First-principles data

Formula & System & Theory & Remark & Highest occupied molecular orbital (HOMO) energy with respect to the vacuum on the atom's side of the sheet [eV] & Lowest unoccupied level relative to vacuum on the atom side [eV] \\
\hline
one Li atom adsorbed on 6% biaxially tensile-strained free-standing pristine monolayer 1H-MoS$_{2}$ & initial adsorption site, periodic layer of 81 atoms per supercell & r2SCAN+rVV10 & the spin state depends on the k-mesh & -5.01 & -4.87 \\
one Ta atom adsorbed on 6% biaxially tensile-strained free-standing pristine monolayer 1H-WSe$_{2}$ & initial adsorption site, periodic layer of 81 atoms per supercell & r2SCAN+rVV10 & the spin state depends on the k-mesh & -4.58 & -4.42 \\
one Ca atom on free-standing monolayer 1T-HfS2 with two S vacancies, one in each face and as close as they can be & where it lands, in a periodic sheet of 46 atoms & HSE06+rVV10 on r2SCAN+rVV10 geometries & the spin state depends on the k-mesh & -4.13 & -3.84 \\